DFT results

* trigonal K2CsBr3 [P-3m1]: rev-vdW-DF2 calculated smallest direct gap 4.077 eV
* rhombohedral Ca2TeI2 [R-3m]: rVV10 calculated smallest direct gap 3.149 eV